We ran DFT (r2SCAN) on a neutral tellurium monovacancy (site 2 of 3) in Zn₈SSeTe₆ (Pmm2) (calculated in a cell of 32 atoms) and found that its mean radial shift ⟨Δr⟩ of the defect's first neighbours (negative if inward) is -0.099 Å and its greatest distance moved by any host atom is 0.880 Å.
We ran DFT (r2SCAN) on a neutral nitrogen monovacancy (next to 1 Ti and 5 Zr) in ordered Zr₀.₇₅Ti₀.₂₅N (I4/mmm) (calculated in a cell of 32 atoms) and found that its mean radial shift ⟨Δr⟩ of the defect's first neighbours (negative if inward) is 0.032 Å and its greatest distance moved by any host atom is 0.084 Å.
We ran DFT (PBEsol) on a neutral platinum monovacancy (site 3 of 3) in Fe₆Pt₅Ni (Immm) (calculated in a cell of 36 atoms) and found that its mean radial shift ⟨Δr⟩ of the defect's first neighbours (negative if inward) is -0.039 Å and its greatest distance moved by any host atom is 0.085 Å.
We ran DFT (r2SCAN) on a neutral aluminum monovacancy (site 4 of 5) in GaAl₅P₂As₄ (P3m1) (calculated in a cell of 48 atoms) and found that its mean radial shift ⟨Δr⟩ of the defect's first neighbours (negative if inward) is 0.037 Å and its greatest distance moved by any host atom is 0.066 Å.
We ran DFT (r2SCAN) on a neutral Pd vacancy (4-fold site) in YPd3Al2 (P63/mmc) (36-atom cell) and found that its mean radial shift ⟨Δr⟩ of the defect's first neighbours (negative if inward) is -0.028 Å and its greatest distance moved by any host atom is 0.244 Å.
We ran DFT (r2SCAN) on a neutral manganese monovacancy in Mn₂Au₉Ag (P4/mmm) (calculated in a cell of 24 atoms) (remark: not the ground state) and found that its mean radial shift ⟨Δr⟩ of the defect's first neighbours (negative if inward) is -0.023 Å and its greatest distance moved by any host atom is 0.058 Å.
When neutral antisite nickel on the vanadium sublattice in LaVNiP₂ (I4̄m2) (calculated in a cell of 25 atoms) is calculated with DFT (PBEsol), the mean radial shift ⟨Δr⟩ of the defect's first neighbours (negative if inward) is -0.046 Å and the greatest distance moved by any host atom is 0.073 Å.
When neutral antisite rhodium on the copper sublattice (next to 12 Cu) in RhCu₇ (Fm3̄m) (calculated in a cell of 32 atoms) is calculated with DFT (r2SCAN), the mean radial shift ⟨Δr⟩ of the defect's first neighbours (negative if inward) is 0.028 Å and the greatest distance moved by any host atom is 0.028 Å.
We ran DFT (r2SCAN) on a neutral Ru-on-Pt antisite (site 1 of 5) in RuPt14Pd (P4/mmm) (32-atom cell) and found that its mean radial shift ⟨Δr⟩ of the defect's first neighbours (negative if inward) is -0.029 Å and its greatest distance moved by any host atom is 0.038 Å.
When neutral antisite carbon on the nitrogen sublattice (next to 6 Ti) in HfTi₃C₂N₂ (P4/mmm) (calculated in a cell of 32 atoms) is calculated with DFT (r2SCAN), the mean radial shift ⟨Δr⟩ of the defect's first neighbours (negative if inward) is -0.018 Å and the greatest distance moved by any host atom is 0.037 Å.
We ran DFT (r2SCAN) on a neutral titanium monovacancy in HfTiMoCo (F4̄3m) (calculated in a cell of 32 atoms) (remark: doubtful) and found that its mean radial shift ⟨Δr⟩ of the defect's first neighbours (negative if inward) is -0.020 Å and its greatest distance moved by any host atom is 0.102 Å.
When a neutral nickel monovacancy in Fe₂NiZnN (P4/mmm) (calculated in a cell of 30 atoms) is calculated with DFT (r2SCAN), the mean radial shift ⟨Δr⟩ of the defect's first neighbours (negative if inward) is 0.001 Å and the greatest distance moved by any host atom is 0.047 Å.